HfO2 (space group Pca21), Al on Hf's site next to La on Hf's site
functional: r²SCAN
remark: the host may rearrange around Al_Hf–La_Hf(0)
binding energy E_b (positive if bound) for Al_Hf× + La_Hf× ⇌ (Al_Hf–La_Hf)×: 1.24 eV